3R-MoS2 (R3m), Ge on Mo's site
functional: DD-RSH-CAM
(0/-1) defect level above the top of the valence band: 0.23 eV
(0/-1) defect level below the bottom of the conduction band: 1.15 eV
(-1/-2) defect level above the top of the valence band: 0.65 eV
(-1/-2) defect level below the bottom of the conduction band: 0.73 eV

Se-substitutional S in freestanding ML GaSe
functional: hybrid DFT (HSE06)
remark: the defect holds the carrier little better than the perfect sheet does; such values missed their lab check
(+1/0) defect level above the top of the valence band: -0.27 eV
(+1/0) defect level below the bottom of the conduction band: 3.12 eV
(+1/0) charge transition level relative to the vacuum level: -6.58 eV
(0/-2) defect level above the top of the valence band: 3.41 eV
(0/-2) defect level below the bottom of the conduction band: -0.56 eV
(0/-2) charge transition level relative to the vacuum level: -2.90 eV